Sr2ZrRuO6 in I4/m, neutral Sr vacancy, 30-atom cell by HSE → total spin moment per cell 8 Bohr magnetons, largest atomic spin magnetic moment 1.494 Bohr magnetons
Mg3Pb3S5Se in P3m1, No. 156, indium on the lead site (In_Pb) (site 3 of 3), 1 of 12 replaced by GGA-PBEsol → total spin moment per cell 0.998 Bohr magnetons, largest atomic spin magnetic moment 0.235 Bohr magnetons
delafossite CuYO2 in R-3m, Cd substituting for Cu, 14.3% Cd by r²SCAN → total spin moment per cell 0.997 Bohr magnetons, largest atomic spin magnetic moment 0.199 Bohr magnetons
alpha-N4Si3, iron on the silicon site (Fe_Si) (site 1 of 2), 1 of 12 replaced by GGA-PBE → total spin moment per cell 4 Bohr magnetons, largest atomic spin magnetic moment 3.081 Bohr magnetons
GeSi4C5 in Cm, neutral C vacancy (site 3 of 5), 30-atom cell by GGA-PBE → total spin moment per cell 1.925 Bohr magnetons, largest atomic spin magnetic moment 0.120 Bohr magnetons
Al3As2P in P3m1, No. 156, neutral arsenic vacancy (V_As) (site 1 of 2), supercell size: 54 atoms by r²SCAN+D4 (remark: doubtful) → total spin moment per cell 1 Bohr magnetons
S2SeZn3 in P3m1, No. 156, arsenic on the sulfur site (As_S) (site 2 of 2), 1 of 8 replaced by PBE+U (remark: doubtful: the moment doesn't fit the electron count, so bands are partly filled on this k-mesh) → total spin moment per cell 0.557 Bohr magnetons, largest atomic spin magnetic moment 0.143 Bohr magnetons
ordered AlSe0.75S0.25 in P3m1, No. 156, chlorine on the sulfur site (Cl_S), 1 of 4 replaced by PBE+D3(BJ) (remark: doubtful) → total spin moment per cell 0.126 Bohr magnetons, largest atomic spin magnetic moment 0.006 Bohr magnetons
Ge4Si5Sn3 in P3m1, No. 156, neutral silicon vacancy (V_Si) (site 4 of 5), supercell size: 36 atoms by RPBE (remark: doubtful) → total spin moment per cell 0.000 Bohr magnetons
yttrium aluminum oxide YAlO3 in R-3c, No. 167, cadmium on the aluminum site (Cd_Al), 25% Cd substitution by GGA-PBEsol → total spin moment per cell 0.996 Bohr magnetons, largest atomic spin magnetic moment 0.109 Bohr magnetons
manganese aluminum oxide MnAl2O4 in I41/amd, No. 141, lead on the aluminum site (Pb_Al), 1 of 8 replaced by DFT-LDA (remark: doubtful) → total spin moment per cell 0.109 Bohr magnetons, largest atomic spin magnetic moment 4.277 Bohr magnetons
ordered Hf0.75Zr0.25O2 in Pmm2, No. 25, neutral hafnium vacancy (V_Hf) (site 2 of 2), supercell size: 24 atoms by GGA-PBE → total spin moment per cell 1.983 Bohr magnetons, largest atomic spin magnetic moment 0.442 Bohr magnetons
ordered InP0.5As0.5 in P-4m2, No. 115, neutral indium vacancy (V_In), supercell size: 32 atoms by SCAN (remark: doubtful) → total spin moment per cell 0.465 Bohr magnetons, largest atomic spin magnetic moment 0.022 Bohr magnetons
GaN in Cmc21, Zn substituting for Ga, under -1.2% of biaxial strain in the (11-20) plane, 1 in 16 by r²SCAN (remark: doubtful) → total spin moment per cell 0.301 Bohr magnetons, largest atomic spin magnetic moment 0.021 Bohr magnetons
ordered Zr0.5Ti0.5O2 in Pmc21, No. 26, phosphorus on the oxygen site (P_O) (next to 2 Zr), 6.25% P substitution by r²SCAN+rVV10 → total spin moment per cell 1 Bohr magnetons, largest atomic spin magnetic moment 0.354 Bohr magnetons
lanthanum yttrium lutetium oxide LaY2LuO6 in P3m1, No. 156, zirconium on the yttrium site (Zr_Y) (4-fold site), 1 of 6 replaced by GGA-PBE (remark: doubtful) → total spin moment per cell 0.999 Bohr magnetons
GeSi3 in R3m, neutral Ge vacancy, under +1.5% of biaxial strain in the (0001) plane ({111} on the underlying cubic axes), 28-atom cell by GGA-PBE (remark: doubtful) → total spin moment per cell 0.222 Bohr magnetons, largest atomic spin magnetic moment 0.057 Bohr magnetons
zinc-blende Si0.5Sn0.5, neutral tin vacancy (V_Sn), supercell size: 32 atoms by PBE+rVV10L → total spin moment per cell 0.000 Bohr magnetons, largest atomic spin magnetic moment 0.000 Bohr magnetons
InGa2P3 in P63mc, neutral P vacancy (next to 1 Ga and 3 In), 36-atom cell by r²SCAN+D3(BJ) → total spin moment per cell 0.997 Bohr magnetons, largest atomic spin magnetic moment 0.150 Bohr magnetons
C, nitrogen on a lattice site (N_C) in a sheet, 1 of 32 replaced by GGA-PBEsol (remark: doubtful: the moment doesn't fit the electron count, so bands are partly filled on this k-mesh) → total spin moment per cell 0.556 Bohr magnetons, largest atomic spin magnetic moment 0.036 Bohr magnetons
lithium scandium bismuth oxide LiScBi2O7 in C2, No. 5, nitrogen on the oxygen site (N_O) (site 3 of 4), 14.3% N substitution by WC → total spin moment per cell 1 Bohr magnetons, largest atomic spin magnetic moment 0.853 Bohr magnetons
magnesium niobium oxide MgNb2O6 in P-421m, No. 113, iridium on the niobium site (Ir_Nb) (site 1 of 2), 1 of 8 replaced by optB86b-vdW → total spin moment per cell 2.001 Bohr magnetons, largest atomic spin magnetic moment 1.004 Bohr magnetons
ordered Sn0.2Si0.8C in R3m, No. 160, neutral carbon self-interstitial (C_i), supercell size: 30 atoms by GGA-PBE → total spin moment per cell 2 Bohr magnetons, largest atomic spin magnetic moment 0.357 Bohr magnetons
6H-SZn, lithium on the zinc site (Li_Zn) (site 2 of 3), 1 of 18 replaced by GGA-PBEsol (remark: doubtful) → total spin moment per cell 0.181 Bohr magnetons, largest atomic spin magnetic moment 0.024 Bohr magnetons